Computed values

crystal; space group; system; theory; remark; result
grain-boundary diffusion of C along the (11-24)[1-100] symmetric tilt boundary of hcp Ru; -; -; r²SCAN; this method missed its lab check; "activation energy including any defect formation (along [1-100]) 1.67 eV; activation energy including any defect formation (along [22-4-3]) 1.35 eV; activation energy in the easiest direction minus the bulk's -0.11 eV; activation energy in the easiest direction minus the bulk's, plus the segregation energy -1.53 eV"
β-Si3N4(10-10) with 4.5 NH2 and 4.5 NH per nm²; -; band of the rock of NH2 bonded to Si (2 modes per cell) at the reacting site before the step N-H* + SiMe3(NMe2) → N-SiMe3* + HNMe2, 1.3 nm² cell; r²SCAN+rVV10; such values missed their lab check in r2SCAN+rVV10; "harmonic wavenumber of the band's lowest mode 927 cm-1; harmonic wavenumber of the band's highest mode 933 cm-1"
Al(N(CH3)2)3 adsorbed on Al/Ni-terminated NiAl(110) precovered with 21.9 Ni per nm²; -; 1.64 nm² cell; rev-vdW-DF2; the program warned about an electronic state; "net Bader charge on the adsorbate 0.43 e; work function change on adsorption -1.19 eV; highest harmonic wavenumber of the adsorbate 3090 cm-1"
bilayer of a-HfO2 on top of a-InGaZnO4; -; "added F atom (bonded to 1 In at 2.11 Å, 1 Zn at 2.13 Å and 1 Hf at 2.72 Å; 0.9 Å into the amorphous InGaZnO4 from the interface) at an O vacancy with added F (charge +1; 0.9 Å into the amorphous InGaZnO4 from the interface) in a stack"; HSE06; "one small model of the interface; includes a wider rearrangement of the stack"; intrinsic-atomic-orbital (IAO) charge of F (ground state) -0.62 e
ZnSe (F-43m) at a substitutional Cl doping level of 6.9×10²⁰ cm⁻³ (Se-site dopant fraction x = 3.12%); -; periodic array of neutral dopants, at the undoped r2SCAN lattice, no spin-orbit coupling; TASK on r²SCAN geometries; the same calculation in HSE06 missed its lab check; "rise of the absorption edge (undoped host with as many electrons in rigid bands) 1.156 eV; optical effective mass (undoped host with as many electrons in rigid bands) 0.412 m_e; unscreened plasma energy (undoped host with as many electrons in rigid bands) 1.52 eV"
HfZrO4; Pc; F on O's site next to Y on Zr's site, polar orthorhombic phase, Hf and Zr in alternate (001) planes, charge 0, on the O site with 2 Zr at 2.04 to 2.16 Å and 1 Hf at 2.13 Å, atom: Y with 6 O at 2.19 to 2.34 Å and 1 F at 2.20 Å, part of the defect; HSE06 ΔSCF on r²SCAN geometries; such values missed their lab check, which had only other elements; core-level Y 3d binding-energy shift (relative to Y on Hf's site at charge -1) 0.50 eV
4H-SiC; P6_3mc; substitutional gallium impurity at the silicon site complexed with a substitutional oxygen impurity at the carbon site, 4H polytype, charge -1, on the C site with 4 Si at 1.89 Å and the Si site with 4 C at 1.89 to 1.90 Å, atom: C with 3 Si at 1.84 to 1.85 Å and 1 Ga at 1.98 Å, 2.0 Å from the defect; PBEsol ΔSCF on r²SCAN geometries; such values missed their lab check; "core-level C 1s binding-energy shift (relative to the same site in the perfect crystal) -0.83 eV; core-level C 1s binding-energy shift (relative to the mean over C's sites in the perfect crystal) -0.81 eV"
NH3-assisted hydrolysis of the B-O bond in BF2-OSi(OH)3 (a borosilicate glass cluster model) in aqueous solution; -; 3 further explicit waters, etchant at 1 mol/L, associative path; r²SCAN-D4/SMD//B3LYP-D4; this method missed its lab check; "Gibbs energy of the reactant complex relative to the separated reactants (25 °C) -2.5 kJ/mol; Gibbs energy of the first intermediate relative to the separated reactants (adduct, 25 °C) -82.2 kJ/mol; Gibbs energy of the second transition state relative to the separated reactants (H transfer, 25 °C) -28.6 kJ/mol; Gibbs energy of the second intermediate relative to the separated reactants (adduct, 25 °C) -24.7 kJ/mol; Gibbs energy of the product complex relative to the separated reactants (25 °C) -75.1 kJ/mol"
Ti_3/m-HfO2(-111) with 2.3 terminal OH/nm² and 2.3 bridging OH/nm²; -; lowest form found, including any reaction with the surface; PBEsol; "the same calculation in r2SCAN+rVV10 missed its lab check; may include a change of the surface itself; it reacts with the surface, and a lower structure may well be missing"; binding energy per atom against isolated adatoms (positive if bound) 2.05 eV
diffusion of subsurface H toward the stepped Rh(211) surface; -; 1.4 H atoms/nm², from its most stable site 2.15 to 4.3 Å deep to that up to 2.15 Å deep; BEEF-vdW on rescaled rev-vdW-DF2 geometries; the same calculation in rev-vdW-DF2 missed its lab check; overall barrier (without zero-point energy) 0.39 eV
AlN:Zn,Ge (16.7 and 16.7 cat%, respectively), layered hexagonal structure with the layers fixed flat; -; stress-free, one quasi-random Al32Zn8Ge8N48 cell; r²SCAN+rVV10; not checked against measurements; "lattice constant a 3.303 Å; lattice constant c 4.304 Å"
near-interface V_Ga at Al2O3/In0.5Ga0.5As(110); -; 9.1 Å into the In0.5Ga0.5As from interface 2, the lower (110) face of In0.5Ga0.5As against Al2O3, at a site bonded to 4 As, Fermi level at the VBM of In0.5Ga0.5As, against α-Ga; r²SCAN; "one site in one model; the defect moves or rebonds away from this site; not checked against measurements"; "formation energy (charge +3) 3.70 eV; formation energy (charge +2) 3.52 eV; formation energy (charge +1) 2.87 eV; formation energy (charge 0) 3.43 eV"
TiO2 (rutile, P4₂/mnm, clean (110) surface); -; "etch step *OH + *OH → *O + H2O(g) (H2O forming from OH and a neighbouring OH; once the site has reacted with 2 HCl), 1.15 nm² cell"; ωB97M-V//r²SCAN+rVV10; "not checked against measurements; a better way to the gas may need less; sensitive to the slab's thickness; the initial surface may have a lower form"; overall barrier (largest rise from any state to a later one, desorption included) 2.34 eV
EtSH adsorbed on hydroxylated α-Al2O3(1-102), with 4.1 terminal OH and 4.1 bridging OH per nm²; -; coverage 0.82 per nm², reacted: split into C2H5S (on Al) and H (on O), 1 S-H bond opened; rev-vdW-DF2//r²SCAN+rVV10; "not checked against measurements; other products may be lower"; reactive adsorption energy from the gas (negative if exothermic) -1.06 eV
the aqueous cleavage of the Hf-O bond of Hf(OSiH3)2(OH)-OSiH3 (a cluster model of a silicate of Hf) by H2O2 (keeping its O-O bond); -; 3 further explicit waters, etchant at 1 mol/L, a path on which the metal first binds the new group; ωB97M-V/SMD//B3LYP-D4; "this method missed its lab check; includes the metal's uptake of water; the metal may hold too few waters; forms with a further bridge, which can be much lower, were left out"; "Gibbs energy of the reactant complex relative to the separated reactants (25 °C) -43.5 kJ/mol; Gibbs energy of the first transition state relative to the separated reactants (Hf-O forms and H transfer, 25 °C) 2.7 kJ/mol; Gibbs energy of the first intermediate relative to the separated reactants (with the bond whole and a new group other than water on the metal, 25 °C) -46.9 kJ/mol; Gibbs energy of the second transition state relative to the separated reactants (2 H transfers, 25 °C) -14.1 kJ/mol; Gibbs energy of the second intermediate relative to the separated reactants (with the bond whole and a new group other than water on the metal, 25 °C) -18.7 kJ/mol; Gibbs energy of the third transition state relative to the separated reactants (Hf-O breaks, 25 °C) 9.2 kJ/mol"
a Ga dangling bond (backed by three N) with added OH near the interface of SiO2 on the polar faces of GaN; -; 0.6 Å into the GaN from interface 1, the Ga face, (0001), of GaN against SiO2; TASK; "one site in one model; one charge is only metastable; a lower structure may be missing; the passivant also bonds to other atoms; the same calculation in HSE06 missed its lab check"; transition level above valence band of GaN (+1/0) -0.61 eV
amorphous In-Ga-Zn oxide (In:Ga:Zn = 1:4:1); -; Ga atom (bonded to 4 O at 1.81 to 1.88 Å) (the lower in coupling of 2 such), defect-free, quenched sample 4; LAK on r²SCAN geometries; "such values missed their lab check; a learned potential made the glass"; quadrupole coupling C_Q of ⁷¹Ga 16.5 MHz
Mo((CH3)3CN)2(N(CH3)2)2 adsorbed on Mo(321) precovered with 1.8 (CH3)3CN per nm²; -; 1.67 nm² cell; rev-vdW-DF2; "this method missed its lab check on clean surfaces; it may split as it lands; an adsorbed state may be short-lived"; change in adsorption energy from the clean surface (positive if weaker) 0.96 eV
Be on Hf's site in amorphous Hf41Si11N48; -; mean over sites; r²SCAN; "not checked against measurements; a learned potential made the glass; some hops don't start from their lowest state; only 2 sites gave a value; sites were chosen for an easy hop of the host's atom"; barrier to hop into a neighbouring Hf vacancy 0.76 eV
hydroxylated α-cristobalite SiO2(101) with 4.9 single silanols per nm²; -; "reaction O-WF5* + AlMe3 → O-WMeF4* + AlMe2F (ligand swap with a co-reactant; following O-H* + WF6 → O-WF5* + HF; the grafted W is bonded to one O of the surface), 1.63 nm² cell"; r²SCAN+rVV10; -; "Bader charge of the reacting W atom at the transition state 3.36 e; Bader charge of the reacting F atom at the transition state -0.79 e; Bader charge of the reacting Al atom at the transition state 2.42 e; Bader charge of the reacting C atom at the transition state -0.70 e"
amorphous indium gallium oxide with an atomic In:Ga ratio of 3:1; -; "O atom (bonded to 2 In and 1 Ga; 3.05 Å from the defect) at interstitial H (charge -1; as H on metal; nearest metals In at 1.7 Å, In at 2.0 Å, In at 3.0 Å, In at 3.3 Å and In at 3.4 Å)"; HSE06 on r²SCAN geometries; "such values missed their lab check; a learned potential made the glass; usually not the lowest form at this charge"; quadrupole coupling C_Q of ¹⁷O 5.05 MHz
amorphous In-Ga oxide (In:Ga = 2:1); -; "O atom (bonded to 4 In; 2.81 Å from the defect) at an O vacancy (charge +2; the missing O was bonded to 4 In; nearest metals In at 1.8 Å, In at 2.3 Å, In at 2.5 Å, In at 2.8 Å and Ga at 3.5 Å)"; LAK on r²SCAN geometries; "such values missed their lab check; a learned potential made the glass; includes a lasting rearrangement of the glass"; quadrupole coupling C_Q of ¹⁷O 4.13 MHz
gaseous GaHFCl; -; name: chlorofluorohydridogallium; binary-encounter-Bethe (BEB) theory on G0W0 levels//ωB97X-D3(BJ); not checked against measurements; "electron-impact ionization rate coefficient (Maxwellian electrons, kT = 2 eV) 8.2e-17 m³/s; electron-impact ionization rate coefficient (Maxwellian electrons, kT = 3 eV) 9.3e-16 m³/s; electron-impact ionization rate coefficient (Maxwellian electrons, kT = 5 eV) 7.5e-15 m³/s; electron-impact ionization rate coefficient (Maxwellian electrons, kT = 10 eV) 4.5e-14 m³/s"
hexagonal La2O3; P-3m1; Al on La's site next to Hf on La's site, charge +1, C1 but nearly Cs symmetry; PBEsol at r²SCAN's lattice; -; mean distance from Al to 4 O neighbours (for the defect's Al) 1.817 Å